{"compound": "MgLi2SiS4", "space_group": "Pmn21", "method": "AMSET (r2SCAN's bands fitted to HSE06's, with spin-orbit coupling)", "hole drift mobility μ computed using AMSET at a carrier density of 10¹⁹ cm⁻³ and 300 K [cm² V⁻¹ s⁻¹]": 6, "intrinsic hole–polar-phonon scattering rate at 300 K [per ps]": 77.2, "relative contribution of polar optical phonons to hole scattering in the pure crystal at 300 K [%]": 62}